Computed values

TiZr₂WSi₄ (Pmm2, No. 25)
functional: MACE-MPA-0 (machine-learned potential)
minimum optical phonon frequency ω_min at the Γ point (imaginary modes negative): 44.91 1/cm

CoCu2Al (Immm), +1.5% biaxial strain in the (001) plane, other dimensions held
functional: EAM (force field)
energy relative to the unstrained structure: 4.475 meV/atom
mean in-plane stress σ_∥ (positive = tensile): 3.641 GPa

WSe2, sheet, +2% biaxial strain in its plane
functional: hybrid DFT (HSE06)
calculated minimum direct band gap: 1.887 eV

LiAlS₂ (P3m1, No. 156), +3% biaxial strain in the (0001) plane
functional: GW (G0W0 from PBE)
calculated band-gap energy: 3.03 eV

Ba2SnTiO6 (Amm2), +1.5% uniaxial strain along [001]
functional: DFT (r2SCAN)
remark: doubtful
m_h* (harmonic average over directions): 1.186 m₀

Cs₂ZnSeSO₆ (R3̄m, No. 166), R-3m order with 0% unlike pairs
functional: PBE+D3(BJ)
volume per atom: 17.6 A^3/atom

HfSnSi2O8 (I-4m2), -2.4% biaxial strain in the (001) plane
functional: DFT-PBE
minimum optical phonon frequency ω_min at the Γ point (imaginary modes negative): 119.9 1/cm

double perovskite Sr2AlTaO6 (Fm-3m)
functional: CHGNet 0.3.0 (machine-learned potential)
volume per atom: 12.2 A^3/atom